First-principles data

formula; symmetry; case; functional; remark; result
dangling bond on an N atom bonded to two Si, near Si3N4/polar-Al0.25Ga0.75N interfaces; -; 1.8 Å into the amorphous Si3N4 from interface 2, the N face, (000-1), of Al0.25Ga0.75N against Si3N4, total charge 0, reaction: among the atoms of N• + H2, a step that breaks N-H and N-H and forms N-Si, N-H and Si-H; HSE06 + transition-state theory with a kT/h prefactor; "one path at one site in one model; a more direct path may be much lower; the dangling bond's spin starts on another atom; more than one step, with one saddle converged; not checked against measurements"; "log10 kf (kf in s⁻¹, ZPE-corrected) at 125 °C -13.2; log10 kf (kf in s⁻¹, ZPE-corrected) at 400 °C -2.3"
CoMoB; Pnma; r2SCAN structure, axes b < a < c; HSE06 + Boltzmann transport with a constant relaxation time; the same calculation in r2SCAN missed its lab check on Hall coefficients for a constant mean free path; "ordinary low-field Hall coefficient RH for B ∥ a at 295 K (negative for electrons) 6.52 ×10⁻¹⁰ m³/C; initial slope dρ_H/dB of the ordinary Hall resistivity for B ∥ b at 295 K (negative if electron-like) 9.18 ×10⁻¹⁰ m³/C; low-field ordinary Hall coeff. (295 K, B ∥ c, n-type negative) -6.88 ×10⁻¹⁰ m³/C; low-field ordinary Hall constant at 295 K, averaged over field directions (positive if hole-like) 2.94 ×10⁻¹⁰ m³/C"